Computed values

compound & system & method & remark & result \\
\hline
amorphous HfO2 with 6.7 OH per 100 Å² of surface & reaction C6H4N3* + H2O → benzotriazole + OH* at a full inhibitor layer of benzotriazole (bound by benzotriazole + OH* → C6H4N3* + H2O; 4.2 per nm²), 1.19 nm² cell, gas at 10 Pa & transition-state theory on r2SCAN+rVV10 & this method missed its lab check on layers' densities and losses; one patch of a glass that a learned potential made & decadic logarithm of the reaction probability per incident molecule at 250 °C -0.5 \\
bare WC(0001) with an outermost W layer & reaction MoO2Cl2 → MoO2Cl* + Cl* at a full inhibitor layer of (dimethylamino)trimethylsilane (bound by SiMe3(NMe2) → SiC4H12N* + CH3*; 1.1 per nm²), 0.88 nm² cell, gas at 10 Pa & transition-state theory on rev-vdW-DF2//r2SCAN+rVV10 & not checked against measurements; an upper limit; with estimated vibrations & decadic logarithm of the reaction probability per incident molecule at 400 °C 0.0 \\
bare Rh(111) surface & reaction MoO2Cl2 → MoO2Cl* + Cl*, 0.99 nm² cell, gas at 10 Pa & transition-state theory on r2SCAN+rVV10 & this method missed its lab check on sticking probabilities; an upper limit; no saddle was found; r2SCAN+rVV10's magnetism here may be an artefact & decadic logarithm of the reaction probability per incident molecule at 250 °C 0.0 \\
bare Cu(111) surface & reaction Mo(PhEt)2 → C16H19Mo* + H* (by C-H scission; Mo(PhEt)2 = bis(ethylbenzene)molybdenum), 1.48 nm² cell, gas at 10 Pa & transition-state theory on r2SCAN+rVV10 & this method missed its lab check on sticking probabilities; a structure isn't fully relaxed; the path was followed in a higher electronic state; the saddle may be that of another motion; with estimated vibrations & decadic logarithm of the reaction probability per incident molecule at 250 °C -4.8 \\
clean TiN (100) facet & reaction Mo(MeCp)(CO)2(NO) → O* + C8H7MoNO2* (Mo(MeCp)(CO)2(NO) = dicarbonyl(methylcyclopentadienyl)(nitrosyl)molybdenum) at a full inhibitor layer of aniline (bound by aniline → C6H6N* + ½ H2; 4.5 per nm²), 1.78 nm² cell, gas at 10 Pa & transition-state theory on r2SCAN+rVV10 & not checked against measurements; from a constrained structure, not a true saddle; with estimated vibrations & decadic logarithm of the reaction probability per incident molecule at 250 °C -36.0 \\
bare Co(0001) surface & reaction [C4H9O3P]H* + MoCl5 → [C4H9O3P]MoCl4* + HCl at a full inhibitor layer of butylphosphonic acid (bound by BuPO3H2 → PC4H10O3* + ½ H2; 5.4 per nm²), less one molecule per cell,, 1.47 nm² cell, gas at 10 Pa & transition-state theory on optB88-vdW//r2SCAN+rVV10 & not checked against measurements; an upper limit; each molecule is taken to wait as the bound ion; from a constrained structure, not a true saddle; the top may be a constrained point on the way into the layer; with estimated vibrations & decadic logarithm of the reaction probability per incident molecule at 400 °C -6.8 \\
bare (001) face of TiSi2 in the C54 structure (Strukturbericht notation) & reaction C5H7O2* + H2O → Hacac + OH* at a full inhibitor layer of acetylacetone (enol) (bound by Hacac → C5H7O2* + H*; 2.6 per nm²), 1.57 nm² cell, gas at 10 Pa & transition-state theory on optB88-vdW//r2SCAN+rVV10 & r2SCAN+rVV10 missed its lab check on layers' densities and losses; the slab has a lower form & decadic logarithm of the reaction probability per incident molecule at 250 °C -12.6 \\
amorphous SiO2 with 4.1 OH per 100 Å² of surface & reaction O-H* + Ru(acac)3 → O-Ru(acac)2* + Hacac (Ru(acac)3 = tris(acetylacetonato)ruthenium) at a full inhibitor layer of (dimethylamino)trimethylsilane (bound by SiMe3(NMe2) + H* → SiC3H9* + C2H7N; 2.8 per nm²), less one molecule per cell,, 1.45 nm² cell, gas at 10 Pa & transition-state theory on optB88-vdW//r2SCAN+rVV10 & not checked against measurements; from a constrained structure, not a true saddle; one patch of a glass that a learned potential made; the slab has a lower form; the top may be a constrained point on the way into the layer; with estimated vibrations & decadic logarithm of the reaction probability per incident molecule at 250 °C -14.5 \\